First-principles data

Crystal & Space group & Functional & Result \\
\hline
Cd2Ba3Sb4 & No. 12 & r2SCAN+rVV10 & absorptive part of the interband relative permittivity at 3 eV 16; absorptive part of the interband relative permittivity at 5 eV 6.5 \\
Mo2CoRh & Pmmm & r2SCAN meta-GGA & absorptive part of the interband relative permittivity at 3 eV 25; absorptive part of the interband relative permittivity at 5 eV 11 \\
Ca2Y3Se6 & C2/m & r2SCAN+rVV10 & absorptive part of the interband relative permittivity at 3 eV 0.44; absorptive part of the interband relative permittivity at 5 eV 5.7 \\
Hf6CO & No. 12 & r2SCAN meta-GGA & absorptive part of the interband relative permittivity at 3 eV 12; absorptive part of the interband relative permittivity at 5 eV 7.7 \\
Co3MnTa2 & No. 166 & r2SCAN meta-GGA & absorptive part of the interband relative permittivity at 3 eV 21; absorptive part of the interband relative permittivity at 5 eV 10 \\
Ga2Pt4MgSc & No. 123 & r2SCAN meta-GGA & absorptive part of the interband relative permittivity at 3 eV 12; absorptive part of the interband relative permittivity at 5 eV 8.4 \\
Sn2IrBaGe & No. 107 & r2SCAN meta-GGA & absorptive part of the interband relative permittivity at 3 eV 13; absorptive part of the interband relative permittivity at 5 eV 8.7 \\
AuLaSi2 & No. 63 & r2SCAN meta-GGA & absorptive part of the interband relative permittivity at 0.5 eV 66; absorptive part of the interband relative permittivity at 0.75 eV 52; absorptive part of the interband relative permittivity at 1 eV 38; absorptive part of the interband relative permittivity at 1.25 eV 28; absorptive part of the interband relative permittivity at 1.5 eV 22; absorptive part of the interband relative permittivity at 2 eV 18 \\
SnAgTi2 & No. 123 & r2SCAN meta-GGA & absorptive part of the interband relative permittivity at 3 eV 11; absorptive part of the interband relative permittivity at 5 eV 11 \\
PtPd2Hf & No. 63 & r2SCAN meta-GGA & absorptive part of the interband relative permittivity at 3 eV 22; absorptive part of the interband relative permittivity at 5 eV 10 \\
ScHf3Pd4 & Pm & r2SCAN meta-GGA & absorptive part of the interband relative permittivity at 3 eV 8.9; absorptive part of the interband relative permittivity at 5 eV 9.9 \\
La3MgPd12 & P4/mmm & r2SCAN meta-GGA & absorptive part of the interband relative permittivity at 0.5 eV 27; absorptive part of the interband relative permittivity at 0.75 eV 13; absorptive part of the interband relative permittivity at 1 eV 7.5; absorptive part of the interband relative permittivity at 1.25 eV 7.8; absorptive part of the interband relative permittivity at 1.5 eV 13; absorptive part of the interband relative permittivity at 2 eV 17 \\
PtPd8Sb2 & No. 71 & r2SCAN meta-GGA & absorptive part of the interband relative permittivity at 0.5 eV 87; absorptive part of the interband relative permittivity at 0.75 eV 51; absorptive part of the interband relative permittivity at 1 eV 43; absorptive part of the interband relative permittivity at 1.25 eV 33; absorptive part of the interband relative permittivity at 1.5 eV 26; absorptive part of the interband relative permittivity at 2 eV 19 \\
C14 Laves phase Mg2Yb & - & r2SCAN meta-GGA & absorptive part of the interband relative permittivity at 0.5 eV 156; absorptive part of the interband relative permittivity at 0.75 eV 75; absorptive part of the interband relative permittivity at 1 eV 46; absorptive part of the interband relative permittivity at 1.25 eV 27; absorptive part of the interband relative permittivity at 1.5 eV 15; absorptive part of the interband relative permittivity at 2 eV 5.7 \\
GaZnIrRu & No. 216 & r2SCAN meta-GGA & absorptive part of the interband relative permittivity at 0.5 eV 38; absorptive part of the interband relative permittivity at 0.75 eV 21; absorptive part of the interband relative permittivity at 1 eV 7.6; absorptive part of the interband relative permittivity at 1.25 eV 4.4; absorptive part of the interband relative permittivity at 1.5 eV 4.8; absorptive part of the interband relative permittivity at 2 eV 5.5 \\
Al6Zn2Ni & No. 189 & r2SCAN meta-GGA & absorptive part of the interband relative permittivity at 0.5 eV 46; absorptive part of the interband relative permittivity at 0.75 eV 43; absorptive part of the interband relative permittivity at 1 eV 37; absorptive part of the interband relative permittivity at 1.25 eV 49; absorptive part of the interband relative permittivity at 1.5 eV 56; absorptive part of the interband relative permittivity at 2 eV 40 \\
Mg3Pd4Al7 & C2/m & r2SCAN meta-GGA & absorptive part of the interband relative permittivity at 3 eV 10; absorptive part of the interband relative permittivity at 5 eV 4.6 \\
Ag5Te3 & No. 140 & r2SCAN+rVV10 & absorptive part of the interband relative permittivity at 3 eV 16; absorptive part of the interband relative permittivity at 5 eV 6.2 \\
PdRu3Y4 & No. 123 & r2SCAN meta-GGA & absorptive part of the interband relative permittivity at 3 eV 11; absorptive part of the interband relative permittivity at 5 eV 9.1 \\
MoTa2Ti4 & No. 2 & r2SCAN meta-GGA & absorptive part of the interband relative permittivity at 0.5 eV 123; absorptive part of the interband relative permittivity at 0.75 eV 69; absorptive part of the interband relative permittivity at 1 eV 49; absorptive part of the interband relative permittivity at 1.25 eV 35; absorptive part of the interband relative permittivity at 1.5 eV 28; absorptive part of the interband relative permittivity at 2 eV 20 \\
AuNi2Sr2 & No. 71 & r2SCAN meta-GGA & absorptive part of the interband relative permittivity at 3 eV 9.1; absorptive part of the interband relative permittivity at 5 eV 3.5 \\
TaNbPt14 & P4/mmm & r2SCAN meta-GGA & absorptive part of the interband relative permittivity at 0.5 eV 89; absorptive part of the interband relative permittivity at 0.75 eV 65; absorptive part of the interband relative permittivity at 1 eV 42; absorptive part of the interband relative permittivity at 1.25 eV 52; absorptive part of the interband relative permittivity at 1.5 eV 66; absorptive part of the interband relative permittivity at 2 eV 35 \\
InMg4Sr2Ge3 & No. 115 & r2SCAN meta-GGA & absorptive part of the interband relative permittivity at 0.5 eV 10; absorptive part of the interband relative permittivity at 0.75 eV 11; absorptive part of the interband relative permittivity at 1 eV 10; absorptive part of the interband relative permittivity at 1.25 eV 12; absorptive part of the interband relative permittivity at 1.5 eV 11; absorptive part of the interband relative permittivity at 2 eV 12 \\
AgPd5As & No. 123 & r2SCAN meta-GGA & absorptive part of the interband relative permittivity at 3 eV 13; absorptive part of the interband relative permittivity at 5 eV 5.3 \\